Computed values

PBEsol predicts that triiron aluminide (space group Fm-3m, No. 225) (ε_biax = +1% in the (111) plane) has a N(E) within ~0.2 eV of E_F of 0.889 states/eV per atom, a ⟨v_F⟩ of 2.423 10⁵ m/s, a spin polarisation near the Fermi level of -42.88 %, a largest on-site spin moment of 2.333 μB, a magnetocrystalline anisotropy energy (positive for an easy axis) of -0.016 meV/atom and a magnetocrystalline anisotropy energy per unit volume (positive values favor an easy axis) of -0.219 MJ/m³. In the lab, unstrained Fe3Al (Fe3Al-type ordered, Fm-3m) shows a magnetic anisotropy constant of -0.008 MJ/m³ (298 K, K1, annealed, ordered). In the lab, unstrained Fe3Al (ordered bcc, Fm-3m) shows an ordered moment of 2.14 μB (for Fe, Fe site with eight Fe neighbours). LDA (VWN) gives EuPd3B (space group Pm-3m, No. 221) a N(E) within ~0.2 eV of E_F of 2.056 states/eV per atom, a spin polarisation near the Fermi level of 63.44 % and a largest on-site spin moment of 6.591 μB.